First-principles data

With r2SCAN molecular dynamics, we obtain for one impact of a neutral 50 eV Ar atom on Mo(110) with 0.5 ML O in threefold hollows, (2×1) (impinging normally, impact parameters 0.72 Å (O, 1.1 Å above the top) and 0.97 Å (Mo, 0.1 Å below the top), slab 0 K) (remark: not checked against measurements; one trajectory, not a mean) a kinetic energy retained by the reflected argon of 7.06 eV, a fraction of incident energy retained by the reflected Ar of 14.1 %, an outgoing angle of the reflected argon atom with respect to the surface normal of 26 ° and a scattering angle of reflected Ar relative to the incident direction of 154 °. Calculations on one impact of a neutral 25 eV Ar atom on α-quartz SiO₂(0001), geminal silanol density 9.7 nm⁻², loaded with 2.8 nm⁻² HCl (incident along the normal, on a line that passes 1.88 Å from Cl 2.1 Å above the top and 0.48 Å from H 0.6 Å above the top, slab at 0 K) with r2SCAN molecular dynamics (remark: not checked against measurements; the total energy wasn't well conserved; one trajectory, not a mean) yield a kinetic energy retained by the reflected argon of 0.79 eV, a fraction of incident energy retained by the reflected Ar of 3.2 %, a kinetic energy of the HCl (loose before the impact) ejected from the front (the lower of its 2 distinct values) of 0.43 eV, a kinetic energy of the HCl (loose before the impact) ejected from the front (the higher of its 2 distinct values) of 1.52 eV, a rotational and vibrational kinetic energy of the HCl (loose before the impact) ejected from the front (as it comes clear, the lower of its 2 distinct values) of 0.05 eV and a rotational and vibrational kinetic energy of the HCl (loose before the impact) ejected from the front (as it comes clear, the higher of its 2 distinct values) of 0.35 eV. With RPBE molecular dynamics, we obtain for one impact of a neutral 25 eV Ar atom on clean TiN(100) surface (perpendicular incidence, impact site 0.1 Å from the centre of the largest hollow among the top atoms, path missing one top N by 1.40 Å and another top N by 1.58 Å, slab temperature 0 K) (remark: not checked against measurements; one trajectory, not a mean) a kinetic energy retained by the reflected argon of 4.42 eV and a fraction of incident energy retained by the reflected Ar of 17.7 %.